Calculated properties

1. OH-terminated α-cristobalite SiO2(101) with 4.9 single Si-OH groups per nm², band of the torsion of OH bonded to Si (one mode per cell) at the reacting site before the step O-HfBr3* + NH3 → O-HfBr2(NH2)* + HBr (earlier: HfBr4 binds at O-H and loses Br as HBr), simulation cell of 1.6 nm²: rev-vdW-DF2 (remark: not checked against measurements) IR intensity per cell from the dynamic dipole normal to the surface 0.6 km/mol
2. hydroxylated (-111) surface of monoclinic HfO2 with 2.3 terminal OH/nm² and 2.3 bridging OH/nm², band of the Hf-O stretch of OH bonded to Hf (one mode per cell) at the reacting site before the step O-H* + Si(nPr)Cl3 → O-Si(nPr)Cl2* + HCl, simulation cell of 1.3 nm²: r2SCAN+rVV10 (remark: not checked against measurements; less sure, as it couples to atoms that were held) IR intensity per cell from the dynamic dipole normal to the surface 26 km/mol
3. Ru(0001), with a quarter layer of O in hcp hollows (2×2), band of the wag of CH2 bonded to C and Ru (mixed with the bend of CH bonded to two C and Pt; one mode per cell) at the reacting site after the step Pt(MeCp)Me3 → C9H15Pt* + H* (Pt(MeCp)Me3 dissociates at a C-H bond of the ring's methyl), 1.0 nm² cell: PBEsol (remark: not checked against measurements; the product may have lower forms) IR intensity per cell from the dynamic dipole normal to the surface 0.5 km/mol
4. otherwise hydrogen-covered silicon (110) face, band of the Ge-C stretch of CH3 bonded to Ge (one mode per cell) at the reacting site before the step CH3* + H* → CH4(g) (at two bonded surface atoms (Ge-CH3 and Ge-H)), simulation cell of 1.3 nm²: rev-vdW-DF2 (remark: not checked against measurements) IR intensity per cell from the dynamic dipole normal to the surface 2.0 km/mol
5. β-Si3N4(0001) with surface densities of 6.0 nm⁻² for NH2 and 6.0 nm⁻² for NH, band of the rock of NH2 bonded to Si (the 2nd highest in wavenumber of 3 such; one mode per cell) at the reacting site before the step N-H* + N-Hf(NH2)3* → (N)2Hf(NH2)2* + NH3 (earlier: HfCl4 binds at N-H and loses Cl as HCl, then NH3 replaces the grafted group's Cl with NH2, releasing HCl (three times)), simulation cell of 1.5 nm²: PBEsol (remark: not checked against measurements; rough, from few k-points) infrared intensity per cell, sum of the two in-plane polarizations 27 km/mol